Simulation summary

## Si: silicon with 1 O and 3 H added, in charge state −1, structure 68ca76
PBEsol results
energy relative to the initial configuration: -0.68 eV